Simulation summary

K2Ag2ThSe4 [C2/m] by HSE06 hybrid DFT → calculated band gap 1.87 eV